ωB97X-D3(BJ) gives the product complex for the gas-phase ligand-exchange reaction TiF4 + SnCl4 → TiClF3 + SnCl3F (singlet state) a Ti-F bond length (bond that breaks during the reaction) of 2.17 Å, a Ti-F Mayer bond order (bond broken by the reaction) of 0.27, a Sn-Cl bond length (bond that breaks during the reaction) of 4.34 Å, a Sn-Cl Mayer bond order (bond broken by the reaction) of 0.00, a Ti–Cl separation for the bond created by the reaction of 2.17 Å and a Mayer bond order of the Ti–Cl bond formed in the reaction of 1.17.